DFT results

HSE gives a vacancy of Al next to interstitial H in wurtzite AlN (space group P63mc) (charge +1, spin 3/2, about Cs symmetry, nucleus: Al with 4 N at 1.87 to 1.88 Å, 1.88 Å from the atom with the most spin, mean of 2 alike, the higher in isotropic coupling's size of 2 such) (remark: a state with opposed spins is lower; the ground state is unsure; the isotropic part lacks core polarization) an isotropic ²⁷Al HFCC of -9.50 MHz and a ²⁷Al anisotropic hyperfine constant b (A∥ = a + 2b) of 0.37 MHz.